Calculated properties

At the r2SCAN level, La12Ni6In in Im-3 shows an elastic stiffness constant C11 of 63.0 GPa, an elastic stiffness constant C12 of 30.1 GPa and an elastic stiffness constant C44 of 10.6 GPa.
According to r2SCAN, LaSc2Si4 in Immm has an elastic stiffness constant C44 of 55.3 GPa, an elastic stiffness constant C55 of 49.5 GPa and an elastic stiffness constant C66 of 89.6 GPa.